DFT results

With DFT-r2SCAN, we obtain for interstitial H near the interface of Si3N4 with Al0.25Ga0.75N of either polarity (2.0 Å into the amorphous Si3N4 from interface 2, the N face, (000-1), of Al0.25Ga0.75N against Si3N4, bonded to 1 N at charge +1, bonded to 1 N at charge -1) (remark: one site in one model; includes a wider rearrangement of the stack; the defect moves or rebonds away from this site; the H stays a proton, with its electrons on the stack's own atoms; not converged with the cell's size; the same calculation in HSE06 missed its lab check) a (+1/-1) charge transition level above the VBM of Al0.25Ga0.75N of 1.87 eV.

Calculations on near-interface V_O, SiO2 on the polar faces of Al0.25Ga0.75N (1.0 Å into the amorphous SiO2 from interface 1, the metal face, (0001), of Al0.25Ga0.75N against SiO2) with TASK (remark: one site in one model; a metastable level in HSE06; includes a wider rearrangement of the stack; the same calculation in HSE06 missed its lab check) yield a (+2/+1) charge transition level above the VBM of Al0.25Ga0.75N of 2.21 eV.

Calculations on interstitial hydrogen close to the interface between Al2O3 and Al0.25Ga0.75N(0001) (2.1 Å into the amorphous Al2O3 from interface 2, the N face, (000-1), of Al0.25Ga0.75N against Al2O3, bonded to 1 O at charge +1, bonded to 2 Al at charge -1) with TASK (remark: one site in one model; a metastable level in HSE06; its depth differs with its charge; the same calculation in HSE06 missed its lab check) yield a (0/-1) charge transition level above the VBM of Al0.25Ga0.75N of 0.58 eV.